DFT results

With r2SCAN-D4//ωB97X-D3(BJ), we obtain for the gas-phase ion-pair formation e⁻ + AlMe2(SiMe3) → AlMe(SiMe3)⁺ + CH3⁻ + e⁻ (remark: not checked against measurements) a 0 K thermochemical limit for the reaction of 9.04 eV.
With r2SCAN-D4//ωB97X-D3(BJ), we obtain for the gas-phase dissociative electron attachment e⁻ + ZnH(OiPr) → Zn(OiPr)⁻ + H (remark: not checked against measurements) a 0 K thermochemical limit for the reaction of 1.73 eV.